Calculated properties

OH2 on S's site in free-standing monolayer 2H-MoS2 by r²SCAN+rVV10 (remark: the same atoms are lower as another defect; such values missed their lab check) -> (2+/1+) thermodynamic transition level above the valence band edge 0.16 eV, (2+/1+) thermodynamic transition level below the conduction band edge 1.61 eV, CTL (+2/+1) w.r.t. vacuum -6.00 eV, (1+/0) thermodynamic transition level above the valence band edge 0.47 eV, (1+/0) thermodynamic transition level below the conduction band edge 1.30 eV, CTL (+1/0) w.r.t. vacuum -5.69 eV
additional nickel atom in the amorphous Zn₂SiO₄ matrix, mean over the most stable site of each cell by PBEsol on r²SCAN geometries (remark: not checked against measurements; a learned potential made the glass; charge or spin leaves the guest in some cells; inside a band) -> (0/1-) thermodynamic transition level above the valence band edge 2.73 eV
Ga3AlP4 (space group P-43m), interstitial Co, an ordered alloy by DFT-HSE06 (remark: a lower state may be missing; less sure for a partly filled d or f shell; this method missed its lab check) -> (1+/0) thermodynamic transition level above the valence band edge 1.93 eV, (1+/0) thermodynamic transition level below the conduction band edge 0.36 eV
beta-Ga2O3 (space group C2/m), S on O's site next to interstitial O, in its lowest form at each charge by DD-r²SCAN (remark: the pair may not be bound; its two charges lie on unlike sites or axes; not checked against measurements) -> (0/2-) thermodynamic transition level above the valence band edge 4.88 eV, ∂(ε(0/-2) − E_VBM)/∂P 35 meV/GPa, pressure coefficient of the (0/-2) transition level relative to the conduction band, as depth below the CBM 10 meV/GPa
CuAu-type In₀.₅Ga₀.₅As, Ru on the Ga site, net magnetization 0 μB (q = +1), 1 μB (q = 0) by DD-r²SCAN -> (1+/0) thermodynamic transition level above the valence band edge 0.49 eV, (1+/0) thermodynamic transition level below the conduction band edge 0.16 eV
W on Te's site in free-standing monolayer 2H-MoTe2 by r²SCAN+rVV10 with spin–orbit coupling (remark: such values missed their lab check) -> (0/1-) thermodynamic transition level above the valence band edge 0.77 eV, (0/1-) thermodynamic transition level below the conduction band edge 0.27 eV, CTL (0/-1) w.r.t. vacuum -4.17 eV, (1-/2-) thermodynamic transition level above the valence band edge 1.55 eV, (1-/2-) thermodynamic transition level below the conduction band edge -0.51 eV, CTL (-1/-2) w.r.t. vacuum -3.40 eV
rutile SnO₂, Re on the Sn site, lowest formation energy configuration for each q by DFT-HSE06 (remark: not checked against measurements) -> (1+/0) thermodynamic transition level above the valence band edge 2.50 eV, ∂(ε(+1/0) − E_VBM)/∂P 14 meV/GPa, pressure coefficient of the (+1/0) transition level relative to the conduction band, as depth below the CBM 41 meV/GPa
InGaZnO₄ (space group P2/m), Li–F complex (Li_Zn–Fᵢ), cation-ordered structure, total magnetic moment 2 μB for q = 0 and 1 μB for q = -1 by DFT-r2SCAN (remark: the same atoms are lower as another defect; this method missed its lab check) -> (0/1-) thermodynamic transition level above the valence band edge 0.23 eV, (0/1-) thermodynamic transition level below the conduction band edge 1.56 eV
Al8SbAs7 (space group F-43m), Cu on Al's site, an ordered alloy, on the 16e site with 3 As + 1 Sb neighbours at a mean 2.49 Å by r²SCAN with HSE06 band edges + a polaron self-interaction correction (remark: less sure for a partly filled d or f shell; this method missed its lab check) -> (1-/2-) thermodynamic transition level above the valence band edge 1.42 eV, (1-/2-) thermodynamic transition level below the conduction band edge 0.23 eV
4H-SiC (space group P63mc), Mg on Si's site next to vanadium (V, which isn't a vacancy) on Si's site, in its lowest form at each charge by DD-r²SCAN (remark: its two charges lie on unlike sites or axes; not checked against measurements) -> (0/1-) thermodynamic transition level above the valence band edge 0.95 eV, ∂(ε(0/-1) − E_VBM)/∂P 1 meV/GPa, pressure coefficient of the (0/-1) transition level relative to the conduction band, as depth below the CBM 2 meV/GPa
ordered Ga₀.₅Al₀.₅Sb (space group P-4m2), Fe on the Al site, chemically ordered alloy by DFT-HSE06 (remark: spin-orbit coupling matters here, and is left out; less sure for a partly filled d or f shell; this method missed its lab check) -> (0/1-) thermodynamic transition level above the valence band edge 0.12 eV, (0/1-) thermodynamic transition level below the conduction band edge 0.97 eV
galena (PbS), As on the S site by DD-RSH-CAM + a hydrogenic model with r²SCAN's band mass (remark: spin-orbit coupling matters here, and is left out; this method missed its lab check) -> (0/1-) thermodynamic transition level above the valence band edge 0.00 eV, (0/1-) thermodynamic transition level below the conduction band edge 0.59 eV
monoclinic HfO2 (space group P21/c), Nb on Hf's site next to Si on Hf's site, net spin 1 μB at charge 0 and 2 μB at charge -1, in a metastable form at charge -1 by DFT-HSE06 -> (0/1-) thermodynamic transition level above the valence band edge 5.01 eV, (0/1-) thermodynamic transition level below the conduction band edge 0.71 eV
Si, Au–S complex (Au_Si–S_Si), lowest formation energy configuration for each q by DFT-r2SCAN (remark: one charge would lose its carrier to a band) -> (0/1-) thermodynamic transition level above the valence band edge 0.78 eV, ∂(ε(0/-1) − E_VBM)/∂P -5 meV/GPa, pressure coefficient of the (0/-1) transition level relative to the conduction band, as depth below the CBM -13 meV/GPa
interstitial Nb impurity in hydrogenated silicon nitride dielectric (amorphous SiN:H, [H] = 20 at.%), mean over the most stable site of each cell by DFT-r2SCAN (remark: not checked against measurements; the glass is a bond-switching model) -> (2+/1+) thermodynamic transition level above the valence band edge 0.86 eV, (1+/0) thermodynamic transition level above the valence band edge 1.97 eV
ordered AlSb₀.₇₅As₀.₂₅ (space group P-43m), Fe interstitial defect, chemically ordered alloy by DD-RSH-CAM (remark: a lower state may be missing; spin-orbit coupling matters here, and is left out; a less sure level; less sure for a partly filled d or f shell; this method missed its lab check) -> (2+/1+) thermodynamic transition level above the valence band edge 0.81 eV, (2+/1+) thermodynamic transition level below the conduction band edge 0.67 eV
CdTe, Pb on the Cd site by G0W0@r²SCAN + r²SCAN+rVV10 relaxation energies (remark: spin-orbit coupling matters here, and is left out; not converged with the cell's size; not checked against measurements) -> (1+/0) thermodynamic transition level above the valence band edge 0.61 eV
interstitial Ni in organosilicate glass (SiCOH), CH3/Si = 1/3, mean over the most stable site of each cell by DFT-r2SCAN (remark: not checked against measurements; the glass is a bond-switching model) -> (2+/1+) thermodynamic transition level above the valence band edge 1.21 eV, (1+/0) thermodynamic transition level above the valence band edge 3.44 eV, (0/1-) thermodynamic transition level above the valence band edge 5.14 eV
GaN, Cd–vacancy complex (Cd_Ga–V_N), lowest formation energy configuration for each q by DFT-r2SCAN (remark: not checked against measurements) -> (2+/0) thermodynamic transition level above the valence band edge 0.06 eV, ∂(ε(+2/0) − E_VBM)/∂P -38 meV/GPa, pressure coefficient of the (+2/0) transition level relative to the conduction band, as depth below the CBM 74 meV/GPa
ordered Hf₀.₅Zr₀.₅O₂ (space group Pc), W–Y complex (W_Hf–Y_Zr), ordered alloy, lowest-energy configuration for each charge state by DFT-r2SCAN (remark: not checked against measurements) -> (1+/0) thermodynamic transition level above the valence band edge 2.57 eV, ∂(ε(+1/0) − E_VBM)/∂P -1 meV/GPa, pressure coefficient of the (+1/0) transition level relative to the conduction band, as depth below the CBM 14 meV/GPa
AlAs, O–Si complex (O_As–Si_Al), lowest formation energy configuration for each q by DFT-HSE06 (remark: not checked against measurements) -> (1+/0) thermodynamic transition level above the valence band edge 0.67 eV, ∂(ε(+1/0) − E_VBM)/∂P -19 meV/GPa, pressure coefficient of the (+1/0) transition level relative to the conduction band, as depth below the CBM -1 meV/GPa
orthorhombic Ta₃N₅, Ag on the Ta site, 8f Wyckoff site, 6 N neighbours, mean distance 2.09 Å by G0W0@r²SCAN + r²SCAN relaxation energies (remark: less sure for a partly filled d or f shell; a charge may not be stable; not converged with the cell's size; not checked against measurements) -> (2-/3-) thermodynamic transition level above the valence band edge 1.24 eV, (3-/4-) thermodynamic transition level above the valence band edge 1.43 eV
cubic diamond (C), Y substitutional, net magnetization 0 μB (q = +1), 1 μB (q = 0) by DD-r²SCAN (remark: the spin is unsure; may be a broken-symmetry spin state) -> (1+/0) thermodynamic transition level above the valence band edge 1.39 eV, (1+/0) thermodynamic transition level below the conduction band edge 4.19 eV
ordered inverse spinel Zn₂SnO₄ (space group P4₁22), Co interstitial defect by r²SCAN with HSE06 band edges (remark: a lower state may be missing; less sure for a partly filled d or f shell; the host's gap may be too narrow; the guest may have taken a host atom's site) -> (3+/2+) thermodynamic transition level above the valence band edge 2.02 eV, (3+/2+) thermodynamic transition level below the conduction band edge 1.25 eV, (2+/1+) thermodynamic transition level above the valence band edge 3.15 eV, (2+/1+) thermodynamic transition level below the conduction band edge 0.12 eV